Computed values

Q: What does PBE give for the (101) surface plane of LaCo$_2$Ge$_2$ (space group I4/mmm) (3.8 Å thin film)?
A: The average nearest-neighbor distance is 2.283 angstrom, the film thickness (nucleus to nucleus) is 3.038 angstrom and the minimum nearest-neighbour distance is 2.224 angstrom.

Task: estimate the PBEsol result for the (0001) surface plane of rhombohedral bismuth (space group R-3m) (15.5 Å thin film).
Answer: average nearest-neighbor distance 3.069 angstrom, film thickness (nucleus to nucleus) 13.38 angstrom and minimum nearest-neighbour distance 3.069 angstrom

Task: estimate the PBE result for the (100) surface plane of FeSbAs (space group Pmn2$_1$) (4.6 Å thin film) (remark: doubtful).
Answer: average nearest-neighbor distance 2.279 angstrom, film thickness (nucleus to nucleus) 3.083 angstrom and minimum nearest-neighbour distance 1.971 angstrom

Task: estimate the PBEsol result for the (100) surface plane of ordered Mg$_{0.8}$Zn$_{0.2}$O (space group C2/m) (8.6 Å thin film).
Answer: average nearest-neighbor distance 1.963 angstrom, film thickness (nucleus to nucleus) 7.683 angstrom and minimum nearest-neighbour distance 1.871 angstrom

Task: estimate the PBE result for the (11-20) surface plane of CdZnSeTe (space group R3m) (6.6 Å thin film).
Answer: average nearest-neighbor distance 2.539 angstrom, film thickness (nucleus to nucleus) 4.723 angstrom and minimum nearest-neighbour distance 2.409 angstrom

Task: estimate the PBE result for the (100) surface plane of tungsten digermanide (space group I4/mmm) (8.4 Å thin film).
Answer: average nearest-neighbor distance 2.654 angstrom, film thickness (nucleus to nucleus) 6.810 angstrom and minimum nearest-neighbour distance 2.568 angstrom

Q: What does PBE give for a (110)-oriented film of TaNi$_2$ (~11 Å thick, outermost Ni replaced by Ti)?
A: The average nearest-neighbor distance is 2.576 angstrom, the z$_{max}$ − z$_{min}$ of the atomic positions is 9.929 angstrom and the first-neighbor distance from a substitutional site to the film's host atoms is 2.664 angstrom.

Task: estimate the r2SCAN result for the (11-20) surface plane of RuPt (space group P-6m2) (6.8 Å thin film).
Answer: average nearest-neighbor distance 2.584 angstrom, film thickness (nucleus to nucleus) 5.385 angstrom and minimum nearest-neighbour distance 2.510 angstrom

Task: estimate the r2SCAN result for the (010) surface of InGa4AlN6 (space group Cm) (14.7 Å film).
Answer: average nearest-neighbor distance 1.913 angstrom, film thickness (nucleus to nucleus) 13.36 angstrom and minimum nearest-neighbour distance 1.828 angstrom

Task: estimate the PBEsol result for the (100) surface plane of NbMo (space group Cmmm) (8.0 Å thin film).
Answer: average nearest-neighbor distance 2.657 angstrom, film thickness (nucleus to nucleus) 6.282 angstrom and minimum nearest-neighbour distance 2.596 angstrom

Task: estimate the PBEsol result for the (100) surface of Sr2HfTiO6 (space group I4/m) (8.4 Å film).
Answer: average nearest-neighbor distance 2.042 angstrom, film thickness (nucleus to nucleus) 7.633 angstrom and minimum nearest-neighbour distance 1.762 angstrom

Q: What does PBEsol give for the (001) surface plane of Ru$_2$Ni$_2$Cu (space group C2/m) (10.8 Å thin film)?
A: The average nearest-neighbor distance is 2.463 angstrom, the film thickness (nucleus to nucleus) is 9.294 angstrom and the minimum nearest-neighbour distance is 2.446 angstrom.

Q: What does LDA give for the (001) surface plane of Ba$_2$IrO$_4$ (space group I4/mmm) (6.5 Å thin film)?
A: The average nearest-neighbor distance is 2.205 angstrom, the film thickness (nucleus to nucleus) is 4.041 angstrom and the minimum nearest-neighbour distance is 1.973 angstrom.

Task: estimate the PBEsol result for the (111) surface plane of fluorite-type cobalt disilicide (space group Fm-3m) (15.3 Å thin film).
Answer: average nearest-neighbor distance 2.288 angstrom, film thickness (nucleus to nucleus) 13.61 angstrom and minimum nearest-neighbour distance 2.269 angstrom

Task: estimate the r2SCAN result for the (100) surface plane of B$_2$Te$_5$ (space group I4/m) (11.5 Å thin film).
Answer: average nearest-neighbor distance 2.359 angstrom, film thickness (nucleus to nucleus) 10.15 angstrom and minimum nearest-neighbour distance 2.247 angstrom

Task: estimate the PBEsol result for the (010) surface of PtNiSi2 (space group Pmc21) (17.3 Å film).
Answer: average nearest-neighbor distance 2.316 angstrom, film thickness (nucleus to nucleus) 16.02 angstrom and minimum nearest-neighbour distance 2.262 angstrom

Q: What does PBEsol give for the (100) surface plane of CoCu$_2$ (space group I4/mmm) (4.9 Å thin film)?
A: The average nearest-neighbor distance is 2.335 angstrom, the film thickness (nucleus to nucleus) is 3.674 angstrom and the minimum nearest-neighbour distance is 2.133 angstrom.

Q: What does PBE give for the (11-20) surface of Al2BAs3 (space group P3m1) (3.8 Å film)?
A: The average nearest-neighbor distance is 2.210 angstrom, the film thickness (nucleus to nucleus) is 2.666 angstrom and the minimum nearest-neighbour distance is 1.990 angstrom.

Task: estimate the PBE result for the (001) surface plane of Mo$_2$CoS$_4$ (space group C2/m) (10.8 Å thin film).
Answer: average nearest-neighbor distance 2.272 angstrom, film thickness (nucleus to nucleus) 10.46 angstrom and minimum nearest-neighbour distance 2.111 angstrom

Q: What does PBE give for the (010) surface plane of ordered Ta$_{0.5}$Nb$_{0.5}$Al$_3$ (space group C2/m) (3.9 Å thin film)?
A: The average nearest-neighbor distance is 2.657 angstrom, the film thickness (nucleus to nucleus) is 2.046 angstrom and the minimum nearest-neighbour distance is 2.643 angstrom.

Task: estimate the PBEsol result for the (110) surface of GeNiSi (space group F-43m) (9.8 Å film).
Answer: average nearest-neighbor distance 2.354 angstrom, film thickness (nucleus to nucleus) 8.125 angstrom and minimum nearest-neighbour distance 2.269 angstrom

Task: estimate the PBE result for the (11-20) surface of Cd2SSe (space group R3m) (4.3 Å film).
Answer: average nearest-neighbor distance 2.511 angstrom, film thickness (nucleus to nucleus) 2.723 angstrom and minimum nearest-neighbour distance 2.475 angstrom

Task: estimate the r2SCAN result for the (100) surface plane of BaLi$_2$GeS$_4$ (space group I-42m) (16.7 Å thin film).
Answer: average nearest-neighbor distance 2.400 angstrom, film thickness (nucleus to nucleus) 16.01 angstrom and minimum nearest-neighbour distance 2.192 angstrom

Q: What does LDA give for the (010) surface plane of LiSrSb (space group Pnma) (9.5 Å thin film)?
A: The average nearest-neighbor distance is 2.846 angstrom, the film thickness (nucleus to nucleus) is 9.142 angstrom and the minimum nearest-neighbour distance is 2.680 angstrom.